Calculated properties

Q: What does PBEsol on r²SCAN geometries give for 1/3[11-20](0001) slip in ZrB2 (space group #191) (between atomic planes 1.78 Å apart) (remark: not checked against measurements)?
A: The unstable stacking energy, atoms relaxed laterally as well as along the fault normal is 3123 mJ/m².

Task: estimate the scalar-relativistic r²SCAN result for a free pair of neutral magnesium and rhenium atoms (lowest electronic state found, head-on collision, by centre-of-mass energy) (remark: not checked against measurements).
Answer: distance of closest approach at 300 eV 0.769 Å, distance of closest approach at 1000 eV 0.543 Å and distance of closest approach at 3000 eV 0.3754 Å